r²SCAN gives rhombohedral K2LaAu2Se2 (space group #166) a formation energy of -1.29 eV/atom.

HSE06 predicts that orthorhombic Mg2WRe2O12 (space group #60) has a calculated band gap of 4.59 eV.

r²SCAN gives orthorhombic Ca3P (space group #62) a volume of 31.0 Å³/atom.

r²SCAN predicts that tetragonal SrAuSn3 (space group #129) has a magnetic moment of 0.00 μB/atom.

vdW-DF3-opt2 predicts that tetragonal SrH (space group #129) has a volume of 25.9 Å³/atom.

HSE06 gives monoclinic Li4(I2)(TeO3)2 (space group #14) a calculated band gap of 1.56 eV.

r2SCAN+rVV10 gives Lu2C2IBr (space group Cm) a formation energy of -1.10 eV/atom.

vdW-DF3-opt2 gives orthorhombic RbCaF3 a formation energy of -3.63 eV/atom.

r²SCAN gives LiPt3Sn2 (space group R-3m) a density of 12.96 g/cm³, an energy above competing phases of 80 meV/atom, a cohesive energy of 4.76 eV/atom and a states at Fermi level of 0.31 per eV per atom.

r²SCAN gives L21 Ru2MnSi a spin polarisation of the current, negative for the minority spin of 0.0 %, a lowest plasma frequency of any direction of 3.88 eV, a highest plasma frequency of any direction of 3.88 eV, a resistivity times mean free path of 13.4 10⁻¹⁶ Ω m², a resistivity times mean free path, along the best axis of 13.4 10⁻¹⁶ Ω m² and a resistivity times mean free path, along the worst axis of 13.4 10⁻¹⁶ Ω m².

HSE06 gives monoclinic LiScAs2O7 (space group #5) a calculated least direct gap of 6.07 eV, a density of 3.79 g/cm³ and an energy above competing phases of -18 meV/atom.

PBEsol predicts that tetragonal CuGaGe2P4 (space group #82) has a mean linear thermal expansion at 300 K in the full quasi-harmonic approximation by PBEsol of 6.0 10⁻⁶/K and a share of the other modes' expansion at 300 K that stiffening modes cancel, by PBEsol of 10 %.

r²SCAN predicts that tetragonal CrSI (space group #131) has a formation energy of -0.82 eV/atom.

r2SCAN+rVV10 gives half-Heusler HfCoBi a magnetic moment of 0.00 μB/atom.

r2SCAN+rVV10 predicts that monoclinic CsTe2 (space group #5) has a formation energy of -0.71 eV/atom.

r2SCAN+rVV10 predicts that rhombohedral Hf2SeS3 (space group #166) has a calculated Kane energy of the transition across the least direct gap of 0.12 eV and a calculated height of the onset of absorption above the band gap of 0.58 eV.